Simulation summary

unsupported (110) slab of rutile TiO2 (space group P42/mnm) containing 6 cation layers, 2×1 cell, bare, doped with 1 Ta for Ti and 1 N for O per 38 Å² cell, dopants in the second cation layer; LDA on r2SCAN+rVV10 geometries (remark: the same calculation in r2SCAN+rVV10 missed its lab check); E_seg, energy with the dopant at the segregated site minus that with it at the film center -0.151 eV per Ta